Calculated properties

compound	symmetry	theory	remark	result
TaNbWMn	F-43m, No. 216	DFT (r2SCAN)	-	reflectance at 450 nm 61 %; reflectance at 550 nm 58 %; reflectance at 633 nm 54 %; reflectance at 650 nm 54 %
La2MgAg3Zn4	P-4m2, No. 115	DFT (r2SCAN)	-	mean Bader charge on lanthanum atoms 1.51 e; mean Bader charge on magnesium atoms 1.42 e; mean Bader charge on silver atoms -0.90 e; mean Bader charge on zinc atoms -0.43 e
K6AgSn2	R-3m, No. 166	hybrid DFT (HSE06)	-	calculated band gap 0.00 eV
AgMgPuCl6	P-31c, No. 163	r2SCAN+U	-	volume magnetization μ_0M 0.25 T
Zr2Cu2Ag	P4/mbm, No. 127	DFT (r2SCAN)	-	interband imaginary permittivity ε″ at 3 eV 14; interband imaginary permittivity ε″ at 5 eV 7.4
W4Cr3	P6/mmm, No. 191	DFT (r2SCAN)	-	reflectance at 450 nm 59 %; reflectance at 550 nm 59 %; reflectance at 633 nm 59 %; reflectance at 650 nm 60 %
K4CaSi3O9	Ama2, No. 40	r2SCAN shifted to the HSE06 gap	-	photon energy hν at the 1 per micron onset of direct absorption 6.81 eV; calculated absorption onset relative to the band gap 0.83 eV; photon energy hν at the 10 per micron onset of direct absorption 7.83 eV; linear absorption coefficient (direct transitions, 589 nm) 0.00 per μm; ideal solar conversion efficiency of a 0.5 micron thick PV cell without phonon-assisted absorption 0.0 %
anhydrite (anhydrous calcium sulfate)	-	GW (G0W0@r2SCAN)	-	calculated band gap 9.71 eV
LaMgSi3	Cmcm, No. 63	DFT (r2SCAN)	-	La 5d PDOS at E_F (states/eV/La atom) 0.54; La 4f PDOS at E_F (states/eV/La atom) 0.20; Si 3p PDOS at E_F (states/eV/Si atom) 0.32
Ag5GaAl6	C2/m, No. 12	DFT (r2SCAN)	-	elastic tensor component C11 127 GPa; elastic tensor component C12 75.7 GPa; elastic tensor component C13 67.3 GPa; elastic tensor component C22 133 GPa; elastic tensor component C23 69.3 GPa; elastic tensor component C33 187 GPa
ScHf4NbSi4	P4/m, No. 83	DFT (r2SCAN)	-	Sc-site V_zz 0.71 ×10²¹ V/m²; asymmetry parameter of the electric field gradient at Sc 0.00; Sc NQCC (absolute value) 3.76 MHz; highest-frequency Sc NQR line 0.807 MHz; Hf-site V_zz -3.19 ×10²¹ V/m²; asymmetry parameter of the electric field gradient at Hf 0.99
La2TaS6	P21/c, No. 14	DFT (r2SCAN)	-	number of 5d electrons per lanthanum atom in filled states 1.7; number of 4f electrons per lanthanum atom in filled states 0.2; occupied La 4f band centre relative to E_F -1.44 eV; number of 5d electrons per tantalum atom in filled states 3.5; number of 3p electrons per sulfur atom in filled states 4.6; occupied S 3p band centre relative to E_F -2.07 eV
ZnSn2F6	C2/m, No. 12	r2SCAN+rVV10	-	ΔE_f -2.40 eV atom⁻¹
ordered YTe0.25Se0.25S0.5	P2/m, No. 10	DFT (r2SCAN)	-	ΔE_f -2.02 eV atom⁻¹
KHg2InS4	I222, No. 23	hybrid DFT (HSE06)	-	calculated band gap 2.61 eV
Sr2Mg3	Cmce	DFT (r2SCAN)	-	Sr-site V_zz -1.78 ×10²¹ V/m²; asymmetry parameter of the electric field gradient at Sr 0.84; Sr NQCC (absolute value) 13.1 MHz; highest-frequency Sr NQR line 2.06 MHz
TiIrPd	Cmcm, No. 63	DFT (r2SCAN)	-	total DOS at the Fermi energy calculated with SOC 0.66 per eV per atom
C7H13FeNO9	P-1, No. 2	r2SCAN+U+rVV10	-	B/G 2.11; speed of sound (longitudinal) 4.67 km s⁻¹; transverse acoustic velocity 2.52 km s⁻¹; average acoustic velocity 2.81 km s⁻¹; Debye temperature T_D 409 K; minimum lattice thermal conductivity κ_min 1.3 W/mK
Mn4Cu2Ga2N	P4/mmm, No. 123	DFT (r2SCAN)	-	net magnetization 0.00 Bohr magnetons per atom
LaNi9Si2	I41/amd, No. 141	DFT (r2SCAN)	-	interband imaginary permittivity ε″ at 0.5 eV 82; interband imaginary permittivity ε″ at 0.75 eV 73; interband imaginary permittivity ε″ at 1 eV 59; interband imaginary permittivity ε″ at 1.25 eV 46; interband imaginary permittivity ε″ at 1.5 eV 38; interband imaginary permittivity ε″ at 2 eV 23
Pd6Ag3Ge	P21/m	DFT (r2SCAN)	-	ΔE_f -0.20 eV atom⁻¹
RuPt2Al3	P4/mmm, No. 123	DFT (r2SCAN)	-	Ru 4d PDOS at E_F (states/eV/Ru atom) 0.23; Pt 5d PDOS at E_F (states/eV/Pt atom) 0.19; Al 3p PDOS at E_F (states/eV/Al atom) 0.15
Ni2Pt3Ag	P-3m1, No. 164	DFT (r2SCAN)	-	spectral width of the indefinite-permittivity range 0.00 eV; ⟨ε_2^inter⟩ (800–2500 nm) 41
ordered CaAg2Ga1.5Al0.5	P-4m2, No. 115	DFT (r2SCAN)	metallic, and in good metals electrons carry most of the heat	B/G 3.35; speed of sound (longitudinal) 4.00 km s⁻¹; transverse acoustic velocity 1.85 km s⁻¹; average acoustic velocity 2.08 km s⁻¹; Debye temperature T_D 227 K; minimum lattice thermal conductivity κ_min 0.57 W/mK